Calculated properties

The neutral Li_i defect in Ga3AlO6 in Cm (30-atom cell, μ_i = μ_i(pure element)) was studied in GGA-PBE (remark: doubtful: it includes the strain energy of another functional's geometry), where its defect formation energy equals 1.40 eV.